Computed values

Calculations on an O atom (bonded to 2 In and 1 Ga; 3.07 Å from the defect) at interstitial H (charge +1; as a hydroxyl; nearest metals Zn at 2.6 Å, In at 2.6 Å, In at 2.7 Å, Ga at 3.4 Å and Ga at 3.4 Å) in InGaZnO4 quenched into the amorphous state at 270 K ps⁻¹ with LAK on r²SCAN geometries (remark: such values missed their lab check; a learned potential made the glass) yield an electric quadrupole coupling constant C_Q of the O-17 nucleus of 5.09 MHz.